Simulation summary

## CH3NH2 adsorbed on Mo(110)
detailed balance with unit sticking on RPBE//rev-vdW-DF2 results
remark: the same calculation in rev-vdW-DF2 missed its lab check on binding energies
log10(kd/s⁻¹) for desorption at 200 °C: 10.3
log10(kd/s⁻¹) for desorption at 300 °C: 11.3
log10(kd/s⁻¹) for desorption at 400 °C: 11.9

## Mo(PF3)6(g) + 2 SiH3N(CH3)2(g) → MoSi2(s) + 2 HN(CH3)2(g) + 6 PF3(g) + 2 H2(g)
RPBE//rev-vdW-DF2 results
remark: this method missed its lab check, putting depositions too far uphill
electronic energy change of the reaction, ΔE: 0.57 eV
ΔG_rxn (200 °C, each gas at 1 bar): -4.73 eV
ΔG_rxn (300 °C, each gas at 1 bar): -5.75 eV
ΔG_rxn (400 °C, each gas at 1 bar): -6.76 eV